First-principles data

Crystal; System; Theory; Remark; C 1s core-electron binding energy (CEBE) from the adsorbate-free substrate's vacuum level on a scale anchored to one measured line [eV]
SiO2 (amorphous, dried, strained and exposed Si, free OH: 1.4/nm²); "C atom (in C7H5CoO2; bonded to O and Co, and to O of the surface) of reacted CoCp(CO)2 (inserted into a surface Si-O bond), adsorbed at a surface density of 0.69 × 10¹⁴ per cm²"; HSE06 ΔSCF on r2SCAN+rVV10 geometries; "its lab check passed, but had no case like this; one small patch, and a learned potential made the glass; the surface is metastable, as it has a lower form; other products may be lower"; 293.80